First-principles data

| compound | space group | case | lab value | method | remark | static permittivity |
|---|---|---|---|---|---|---|
| ZrSi5N8 | I-4, #82 | - | - | PBE | - | 13 |
| In2GaAlO6 | P-6m2 | +2% biaxial strain in the (11-20) plane, other dimensions held | - | PBEsol | - | 13 |
| Sr2SnTiO6 | I4/m | -1.5% biaxial strain in the (100) plane, other dimensions held | - | PBEsol | - | 27 |
| KO | P-62m | - | - | PBE | - | 7 |
| HfZrO4 | Cmmm | +3% biaxial strain in the (001) plane | Hf0.5Zr0.5O2 (alloy): static permittivity 61 (10 nm film, 1 kHz, zero bias, oxygen-deficient (0.1 s ozone dose), mixed orthorhombic/tetragonal, small-signal capacitance) | PBEsol | - | 38 |
| AlNbO4 | Pbcn | -2.4% biaxial strain in the (001) plane | unstrained AlNbO4 (C2/m): static permittivity 12 (ceramic, at microwave frequency) | PBEsol | - | 62 |
| 2H delafossite copper gallium oxide | - | ε_biax = -1% in the (0001) plane | - | r²SCAN | - | 10 |
| rock salt lead(II) telluride | - | - | static permittivity 412 | PBEsol | doubtful | 193 |
| KZnLaH6 | P3m1, #156 | - | - | r2SCAN+D3(BJ)-ATM | - | 31 |
| Sc4In3N7 | C2/m, #12 | ε = +2% along [010], all other strain components zero | - | PBE | - | 63 |
| BaCuTeF | P4/nmm, #129 | - | - | PBEsol | doubtful | 14 |
| Li6CdCl8 | Fm-3m | - | - | PBE | - | 18 |
| BaFCl | F-43m, #216 | - | - | LDA | doubtful | 13 |
| LuBi2O4Cl | P4/mmm, #123 | ε_biax = -0.5% in the (001) plane | - | PBE | - | 25 |
| matlockite (PbFCl) | - | ε_biax = -1.5% in the (001) plane | - | PBE | - | 46 |
| titanium orthosilicate | F-43m, #216 | - | Ti0.5Si0.5O2 (alloy): static permittivity 23 (sol-gel film calcined at 600 C, 0.5 kHz to 13 MHz, approximate) | PBE | - | 5 |
| GeSiC2 | P3m1, #156 | - | - | PBEsol | - | 11 |
| MgGa2GeN4 | I-4 | - | - | PBEsol | - | 10 |
| La2NiZnO6 | R-3 | +3% uniaxial strain along [0001] | - | PBEsol | doubtful | 34 |
| anatase titania | I41/amd, #141 | +0.5% [110] uniaxial strain | unstrained TiO2 (anatase, I41/amd): static permittivity 30 | PBE | - | 62 |
| LiOH | P4/nmm | -1% biaxial strain in the (001) plane | - | PBE+D3(BJ) | - | 7 |
| lithium metasilicate | Cmc21, #36 | under biaxial strain of -2.4% in the (100) plane, other dimensions fixed | unstrained Li2SiO3 (Cmc21): static permittivity 6.7 (1 kHz to 10 MHz) | LDA | - | 6 |
| zinc blende gallium(III) nitride | - | - | static permittivity 9.3 (zincblende) | PBEsol | - | 11 |
| Y2InN3 | Immm, #71 | - | - | PBEsol | - | 46 |